First-principles data

PBE0 run on m-HfO2, Zr-vacancy pair (ZrHf–VHf) (remark: Zr_Hf–v_Hf(-4) may not be converged; v_Hf(-4) may not be converged) finished: binding energy (positive if they attract) (Zr_Hf(0) + v_Hf(-4) → Zr_Hf–v_Hf(-4)) = 0.10 eV